Simulation summary

Mn1 O6 Pt3 [Cmmm]; r2SCAN+U; band gap pressure coefficient 12.8 meV/GPa; theoretical volumetric deformation potential of the energy gap -2.77 eV; theoretical volume deformation potential of the minimum direct band gap -2.77 eV; volume dependence of the magnetic moment, ∂ln m/∂ln V 0.09; bulk modulus 216 GPa
Zn2SnSb2 [I4cm]; r2SCAN+rVV10; optical reflectivity R at 450 nm 63 %; optical reflectivity R at 550 nm 56 %; optical reflectivity R at 633 nm 57 %; optical reflectivity R at 650 nm 58 %
filled skutterudite LaFe4As12 [Im-3]; DFT-r2SCAN; electric field gradient (EFG) Vzz at lanthanum nuclei 0.00 ×10²¹ V/m²; electric field gradient (EFG) Vzz at iron nuclei 2.11 ×10²¹ V/m²; ηQ(Fe) 0.00; electric field gradient (EFG) Vzz at arsenic nuclei -15.3 ×10²¹ V/m²; ηQ(As) 0.34; As quadrupolar coupling magnitude 115 MHz
O3 V1 Zn1 [P-1]; r2SCAN+U; me* at 12° from [1−1−1] 1.7 m_e; me* at 16° from [111] 3.4 m_e; me* at 13° from [01−1] 12 m_e
F11 Rb1 Tc2 [Ibam]; DFT-r2SCAN; density of states effective mass for electrons 25 m_e; effective density of states in the conduction band at 300 K 3.1e+21 cm^-3; E(next same-spin CB) − E(lowest CB) 0.00 eV; hole density-of-states effective mass 31 m_e; NV (300 K) 4.3e+21 cm^-3; energy separation to the next valence band of the same spin 0.00 eV
Ti2Ni2Rh [P4/mbm]; DFT-r2SCAN; average atomic basin volume of titanium from Bader analysis 9.4 Å³; average atomic basin volume of nickel from Bader analysis 14.2 Å³; average atomic basin volume of rhodium from Bader analysis 19.1 Å³
C9H7Br2NO2 [Cc]; r2SCAN+rVV10; formation energy per atom -0.1 eV atom⁻¹
In3AsSe3 [Pmn21]; r2SCAN+rVV10; band gap pressure coefficient 21.6 meV/GPa; theoretical volumetric deformation potential of the energy gap -0.68 eV; theoretical volume deformation potential of the minimum direct band gap -0.68 eV; bulk modulus 31.6 GPa
Cl8 Li2 Th1 [C2/m]; DFT-HSE06; theoretical E_gap 4.0 eV
Ga1 La1 Pt2 Si1 [P4/nmm]; DFT-r2SCAN; formation energy per atom -1.1 eV atom⁻¹
N1 Ru1 Ta3 [Cmcm]; DFT-r2SCAN; ρλ figure of merit along the worst transport axis 20.1 ×10⁻¹⁶ Ω m²
Mo2 Nb2 W3 [R-3m]; DFT-r2SCAN; average atomic basin volume of niobium from Bader analysis 14.0 Å³; average atomic basin volume of tungsten from Bader analysis 17.9 Å³; average atomic basin volume of molybdenum from Bader analysis 16.2 Å³